| compound | space group | system | theory | remark | result |
|---|---|---|---|---|---|
| orthorhombic B5PAs2Sb2 | #44 | - | r²SCAN | - | E_f 0.1 eV/atom |
| trigonal Ru4Rh | #164 | (10-10) facet, film thickness 9.3 Å | r²SCAN | - | surface energy 3.1 J/m2 |
| tetragonal MoRh2Cu | #139 | (100) facet, film thickness 3.8 Å | r²SCAN | - | surface energy 2.6 J/m2 |
| monoclinic Ir2Co5 | #12 | (001) facet, film thickness 5.6 Å | GGA-PBEsol | doubtful: two programs disagree under PBEsol | DOS within ~0.2 eV of EF 1.690 states/eV per atom; spin polarization P close to the Fermi level -38.27 %; largest local spin magnetic moment μ_spin 1.758 Bohr magnetons |
| A15 Mo3Pt | Pm-3n | Ti substituting for Mo, 1 in 24 | GGA-PBEsol | doubtful | ΔE_sub -1.1 eV |
| Mn3Si4 | I4/mmm | (001) surface, 9.2 Å film | r²SCAN+rVV10 | - | DOS within ~0.2 eV of EF 0.596 states/eV per atom; spin polarization P close to the Fermi level -55.70 %; largest local spin magnetic moment μ_spin 0.640 Bohr magnetons |
| monoclinic Pd3NiSi4 | #6 | germanium-for-silicon substitution (GeSi) (site 2 of 4), 1/16 substitution | MS1 | - | DOS within ~0.4 eV of EF 0.285 states/eV per atom |
| NaSrCuF6 | P312 | neutral Ar interstitial, 27-atom cell | HSE | - | theoretical width of the largest electronic gap close to EF 4.558 eV; theoretical HOMO-LUMO energy gap ΔEHL 3.262 eV; total magnetization of the cell 6 Bohr magnetons; largest local spin magnetic moment μ_spin 1.222 Bohr magnetons |
| orthorhombic InGa4As4Sb | #44 | (100) facet, film thickness 4.1 Å | N12 | doubtful: it includes the strain energy of another functional's geometry | surface energy 0.4 J/m2 |
| monoclinic Zr3Si2Ge | #15 | - | mBEEF | doubtful: it includes the strain energy of another functional's geometry | E_f -0.9 eV/atom |
| tetragonal Rh4Zn2SnSi | #123 | neutral carbon at an interstitial site (C_i), relative to the pure elements, supercell of 32 atoms | GGA-PBEsol | - | formation enthalpy 2.2 eV |
| orthorhombic Pb7Se4Te3 | #71 | neutral hydrogen at an interstitial site (H_i), relative to the pure elements, supercell of 28 atoms | AM05 | doubtful: it includes the strain energy of another functional's geometry | formation enthalpy 1.2 eV |
| trigonal Nb6Si3S3Te2Se | #157 | - | HSEsol | doubtful: it includes the strain energy of another functional's geometry | alloy formation enthalpy from the P3m1 parent compounds Nb2SiSTe and Nb2SiSSe -0.034 meV atom⁻¹ |
| rhombohedral Al5PAsSb3 | #160 | - | rVV10 | - | theoretical band gap Eg 0.3 eV |
| orthorhombic Fe12NiCo2Pt | #47 | - | r²SCAN | - | DOS within ~0.4 eV of EF 0.519 states/eV per atom; spin polarization P close to the Fermi level -49.62 %; largest local spin magnetic moment μ_spin 3.013 Bohr magnetons |
| monoclinic In6TeS2Se3 | #8 | neutral missing sulfur atom (VS) (site 2 of 2), 36-atom supercell | rVV10 | - | theoretical width of the largest electronic gap close to EF 0.310 eV; theoretical HOMO-LUMO energy gap ΔEHL 0.310 eV |
| rhombohedral Ca2LaAg2Ge2 | #166 | (11-20) facet, film thickness 6.8 Å | HSE | - | theoretical band gap Eg 0.0 eV |
| tetragonal TlS | #140 | germanium-for-thallium substitution (GeTl) (4-fold site), 1/16 substitution | PET-OMat-S (machine-learned potential) | - | ΔE_sub -0.9 eV |
| tetragonal Cu2CdSnBi2 | #115 | - | MS-PBEl | - | mean atomic volume 23 Å3/atom |
| Cr4AuGeC2 | P-6m2 | (11-20) surface, 5.8 Å film | HSE | doubtful | work function φ 4.3 eV |
| orthorhombic CuGeO3 | - | - | r²SCAN | not the ground state | largest local spin magnetic moment μ_spin 0.712 Bohr magnetons |
| Ti2NbIn | Fm-3m | (110) surface, 4.6 Å film | GGA-PBEsol | - | DOS within ~0.2 eV of EF 1.437 states/eV per atom |
| stannite Cu2ZnSnS4 | - | titanium-for-copper substitution (TiCu), 1/8 substitution | HSE | doubtful: the moment doesn't fit the electron count, so bands are partly filled on this k-mesh | theoretical width of the largest electronic gap close to EF 0.474 eV; theoretical HOMO-LUMO energy gap ΔEHL 0.000 eV; total magnetization of the cell 2.25 Bohr magnetons; largest local spin magnetic moment μ_spin 1.466 Bohr magnetons |
| tetragonal CaRh2GaSi | #107 | (100) facet, film thickness 4.1 Å | r²SCAN+D3(BJ) | - | surface energy 1.9 J/m2 |